DFT results

Formula; System; Method; Remark; Shortest bond from adsorbate Mo to surface Mo [Å]; Shortest bond from adsorbate C to surface Mo [Å]; Shortest bond from adsorbate H to surface Mo [Å]; Shortest bond from adsorbate O to surface Mo [Å]; C-H bond length within the adsorbate [Å]; Longest C-C bond length within the adsorbate [Å]
Mo(CH2CHCH2)Cp(CO)2 adsorbed on Mo(110) precovered with 4.6 H per nm²; 1.75 nm² cell; rev-vdW-DF2; "a bond is so stretched that an adsorbate may be little more than its pieces; an adsorbed state may be short-lived"; 2.62; 2.10; 2.06; 2.11; 1.16; 1.49